Computed values

At the DFT (PBEsol) level, titanium at the tantalum position (Ti_Ta) in tantalum pentoxide [Pbam] (1 in 8) shows a substitution energy of 1.78 eV.
At the vdW-DF-cx level, Sn substituting for Si (site 1 of 3) in Ge4Si3C [R3m] (1 in 12) (remark: doubtful: it includes the strain energy of another functional's geometry) shows a substitution energy of -0.83 eV.